Computed values

Q: What does rev-vdW-DF2//r2SCAN+rVV10 give for MoO2Cl2 adsorbed on clean ruthenium (10-10) surface (0.92 nm² cell) (remark: this method missed its lab check on desorption; its electronic state is in doubt; r2SCAN+rVV10's magnetism here may be an artefact)?
A: The ΔE<sub>ads</sub> for the molecularly adsorbed state (negative = stable) is -4.43 eV.

Q: What does r2SCAN+rVV10 give for a shorted capacitor of tetragonal (P4mm) PbTiO3 (001) between SrO-ended SrRuO3(001) electrodes (17 cation planes thick, ending in TiO2, at -3% biaxial strain, cubic perovskite SrRuO3 strained to fit the film, abrupt single-domain model) (remark: not checked against measurements)?
A: The minor principal strain imposed on the electrode to fit the film (positive in tension) is -4.0 % and the major principal strain imposed on the electrode to fit the film (positive in tension) is -4.0 %.

Task: estimate the transition-state theory on r2SCAN+rVV10 result for the reaction O-H* + Ru(cymene)(chd) → O-Ru(cymene)(chd·H)* (Ru(cymene)(chd) = (1,3-cyclohexadiene)(p-cymene)ruthenium) at a full inhibitor layer of bis(dimethylamino)dimethylsilane (bound by SiMe2(NMe2)2 + H* → SiC4H12N* + C2H7N; 2.1 per nm²) on amorphous SiO<sub>2</sub> surface with an OH density of 4.1 nm⁻² (1.45 nm² cell, gas at 10 Pa) (remark: not checked against measurements; an unconfirmed saddle; one patch of a glass that a learned potential made; the slab has a lower form; with estimated vibrations).
Answer: E<sub>a</sub>(from adsorbed state, 250 °C) in the Arrhenius rate law 1.66 eV, log₁₀ of the Arrhenius prefactor for the surface reaction starting from the adsorbed state, in s⁻¹, at 250 °C 12.0, log10 k<sub>fwd</sub> (k<sub>fwd</sub> in s⁻¹, adsorbed reactant) at 250 °C -4.0, lg(k<sub>rev</sub>/s⁻¹), T = 250 °C 10.7 and base-10 logarithm of the per-site forward rate in s⁻¹ at 250 °C, assuming no reverse reaction -11.9

Task: estimate the HSE06-D3(BJ)//r2SCAN+rVV10 result for the reaction SiCl3CH3(g) → SiCl2CH3* + Cl* (dissociative adsorption; SiCl2CH3 goes to the C atom and Cl to the Si atom) at an atom of a step's edge and a top atom bonded to it (bare C and bare Si) on bilayer-stepped 4H-SiC(0001), otherwise H-saturated (2.62 nm² cell) (remark: not checked against measurements).
Answer: adsorption energy prior to reaction, negative for binding -0.91 eV and reaction energy relative to the separated reactants -2.32 eV

Task: estimate the HSE06 (relaxed in HSE06) result for F on O's site in amorphous InGaZnO4 of low density (5.53 g/cm³) (at an O site originally bonded to Ga at 1.86 Å, Zn at 1.96 Å, In at 2.11 Å, Fermi level at the conduction band minimum, against ½F2 and ½O2) (remark: a learned potential made the glass; not checked against measurements; one site in one model; includes a lasting rearrangement of the glass).
Answer: charged-state formation energy (q = -1) -0.33 eV

Task: estimate the PBEsol ΔSCF on r2SCAN+rVV10 geometries result for a Hf atom (bonded to 4 O, and to 3 O of the surface) of intact adsorbed Hf(OMe)4 on amorphous Al2O3 with 7.2 OH per nm² (coverage 0.90 per nm²) (remark: its lab check passed, but had no case like this; one small patch, and a learned potential made the glass; the surface is metastable, as it has a lower form; partly dissociated, with a bond stretched by over 18%; its calibration, in a metal, may not carry over; a bond of the surface opens; less sure for a transition metal in a compound).
Answer: BE(Hf 4f7/2) relative to E<sub>vac</sub> of the surface prior to adsorption (single-line experimental calibration) 21.27 eV

Task: estimate the LDA result for zincblende AlN with 12.5% Sc cation substitution (stress-free, one quasi-random Al42Sc6N48 cell).
Answer: a 4.400 Å

Task: estimate the r2SCAN result for an O atom (neighbours Zn at 1.99 Å (which has 5 O), In at 2.15 Å (6 O), In at 2.16 Å (5 O); 3.19 Å from the defect) at an O vacancy holding one H (charge 0; as H on metal; the missing O was bonded to 1 In, 1 Ga and 2 Zn; nearest metals In at 2.0 Å, In at 2.0 Å, Zn at 2.1 Å, Ga at 2.6 Å and Zn at 3.3 Å) in amorphous multicomponent oxide with In, Ga and Zn cations in a mole ratio of 1:1:2 (remark: a learned potential made the glass; it may ionize in a larger cell; this form is never the stable one in HSE06).
Answer: N<sub>s</sub>↑ − N<sub>s</sub>↓ in the atom's PAW sphere 0.005 electrons and l = 1 projected spin population in the atom's PAW augmentation sphere 0.035 electrons

Q: What does r2SCAN give for a Zn atom (bonded to 4 O and 1 H; to 4 O without the defect; 1.63 Å from the defect) at an O vacancy holding one H (charge +1; as H on metal; the missing O was bonded to 1 Ga and 3 Zn; nearest metals Zn at 1.7 Å, Zn at 1.8 Å, Zn at 2.6 Å, Ga at 3.2 Å and Ga at 3.2 Å) in amorphous ternary oxide containing gallium and zinc in a mole ratio of 1 to 1 (remark: not checked against measurements; a learned potential made the glass; includes a lasting rearrangement of the glass; without the cell's charged background, about 0.2 eV higher per unit of positive charge; with the core hole its sign may differ)?
A: The initial-state chemical shift of the Zn 1s binding energy from its mean in the defect-free film is 0.52 eV and the initial-state Zn 1s core-level binding energy shift relative to the same atom in the defect-free structure is 0.19 eV.

Q: What does ωB97M-V without VV10//ωB97X-D3(BJ) give for gaseous Ta(NtBu)H (name: (tert-butylimido)hydridotantalum) (remark: not checked against measurements; a ground state's spin is unsure; spin-contaminated; lacks the spin-orbit correction)?
A: The isotropic static electronic polarizability is 19.6 Å³.

Task: estimate the CCSD(T)//ωB97X-D3(BJ) result for gaseous MoO2 (name: molybdenum dioxide).
Answer: adiabatic IP 8.46 eV

Q: What does HSE06-D3(BJ)//r2SCAN+rVV10 give for the reaction N-H* + MoCl5 → N-MoCl4* + HCl at a full inhibitor layer of hexafluoroacetylacetone (enol) (bound by Hhfac + NH2* → C5HO2F6* + NH3; 1.7 per nm²) on non-crystalline Si<sub>3</sub>N<sub>4</sub> with 4.3 surface NH<sub>2</sub> and 4.3 surface NH per square nanometer (1.16 nm² cell) (remark: not checked against measurements; its edge-sharing tetrahedra may be unusually reactive; its electronic state is in doubt; one patch of a glass that a learned potential made; the slab has a lower form)?
A: The surface reaction barrier starting from the adsorbed state is 1.17 eV.